Within r2SCAN, Sb incorporated on the Bi sublattice (SbBi) (site 1 of 2) in BiInNi₂ [#187] (1-in-9 replacement) is found to have a D(E) averaged from about 0.4 eV below to about 0.4 eV above E_F of 0.600 states/eV per atom.
A (010) slab of GaCsCl₃ [#2] (6.6-Å-thick slab) was studied in HSE06, where its calculated E_g (direct) equals 5.091 eV.